r2SCAN, intrinsic part, bands filled at 300 K run on Pt7Ag4 intermetallic (C2/m, No. 12) finished: collinear spin Hall conductivity from r2SCAN with spins parallel to the spin current = 195 ħ/e S/cm, σSH (r2SCAN) = 1412 ħ/e S/cm
r2SCAN+rVV10 run on TiP-type HfAs (P63/mmc) finished: shear elastic modulus = 74 GPa, elastic modulus (E) = 188 GPa
HSE06 hybrid DFT run on LaInO (lanthanum indium oxide) (Cmcm, No. 63) finished: atomic volume = 24 Å³ per atom
DD-RSH-CAM with spin-orbit coupling run on LaAgOTe (P4/nmm) finished: calculated lowest direct band-to-band transition energy minus band gap in DD-RSH-CAM = 0.00 eV
r2SCAN+rVV10 run on Ag2MgSnTe4 (silver magnesium tin telluride) (I-42m, No. 121) finished: calculated density = 5.46 g/cm³, energy relative to competing phases = 42 meV atom⁻¹, cohesive energy (E_coh) = 3.04 eV per atom
HSE06 with spin-orbit coupling where it matters, at 300 K run on Cu2MgSnS4 (I-42m) finished: HSE06 electron DOS mass = 0.22 m_0
r2SCAN meta-GGA run on Ca8Mg intermetallic (I4/mmm, No. 139) finished: atomic volume = 40 Å³ per atom
a thermal average over PBEsol's bands (fitted to HSE06's, with spin-orbit coupling) run on Bi2 O1 Se2 (P4/nmm, No. 129) finished: conduction-band conductivity mass m*σ based on HSE06 band energies = 0.119 m_0